PBEsol+DMFT predicts that a neutral Si vacancy (V(Si)) in Fe13Si3 in Pm-3m (32-atom supercell) has a largest lasting magnetic moment of any d shell in the paramagnetic regime of 2.127 Bohr magnetons and a maximum instantaneous local moment of a d shell of 2.469 Bohr magnetons.

r2SCAN gives Y4Sb3S in Cmmm a length of lattice vector a of 8.562 Å, a b of 12.11 Å and a lattice parameter c of 4.285 Å.

rVV10 predicts that a sheet of 1T-NbTe2 in P-3m1 (2 layers) has a work function φ of 4.77 eV.

SOGGA gives the InAgGeO4(100) surface in I-4 (5.4 Å thick film) an IP of 6.66 eV.

rev-vdW-DF2 predicts that Ta3Nb8 in C2/m has a D(E) averaged from about 0.4 eV below to about 0.4 eV above EF of 1.406 states/eV per atom.

r2SCAN gives an Al dopant on a Fe site (Al(Fe)) in FePdCl4 in I-4 (on 1 of 4 sublattice sites) a substitution energy of -2.32 eV.

r2SCAN predicts that a neutral Sn vacancy in a sheet of InSnSe3 (30-atom cell) has a calculated largest energy gap near the Fermi level of 1.270 eV and a calculated highest occupied to lowest unoccupied eigenvalue gap of 0.000 eV.

r2SCAN-L predicts that a neutral Nb-on-Ga antisite defect (Nb(Ga)) in Ga2MoNb2 in P4/mbm (30-atom supercell) has a D(E) averaged from about 0.4 eV below to about 0.4 eV above EF of 0.521 states/eV per atom.

LDA gives HfZn2O4 in Pbam an effective mass of electrons of 0.31 m_0.

r2SCAN predicts that a neutral Cr-on-Pt antisite defect (Cr(Pt)) in Pt2Cr in Fmmm (36-atom cell, Cr-rich growth conditions) has a formation energy E_f of -0.11 eV.

LDA gives a sheet of InGa3Se4 in Cm (2 layers) (remark: doubtful) an electron affinity of 4.66 eV.

optB88-vdW predicts that a neutral V vacancy in VCrB2 in Amm2 (28-atom cell) has a D(E) averaged from about 0.4 eV below to about 0.4 eV above EF of 0.445 states/eV per atom.

SevenNet-l3i5 (machine-learned potential) predicts that HfLa2MgO6 in R-3 has an E_f of -3.35 eV per atom.

HSE06 gives SnHgAg2S3Te in Cm an effective mass of electrons of 0.11 m_0.

r2SCAN predicts that a Si dopant on a Co site (Si(Co)) in χ-Co3W (on 1 of 18 sublattice sites) has a length of lattice vector a of 5.066 Å, a lattice parameter c of 4.122 Å, a ⟨d⟩ from the doped site to its 12 NNs of 2.544 Å and a ΔV_atom/V_atom of 0.556 %.

r2SCAN+rVV10+SOC gives a two-dimensional structure of ZrBrCl (remark: doubtful) an IP of 4.18 eV.